Calculated properties

formula & system & theory & remark & EB(Cl 2p3/2) − EB(Cl 2p3/2, Cl bonded to Si in SiCl₂ gas) [eV] \\
\hline
(0001) face of low quartz (α-SiO₂), terminated by geminal silanols at 9.7 per nm² & Cl atom (bonded to Si; one of 2 alike) of intact adsorbed SiCl2, adsorbate coverage of 0.70 per nm² & PBEsol ΔSCF on r2SCAN+rVV10 geometries & not checked against measurements & -1.64 \\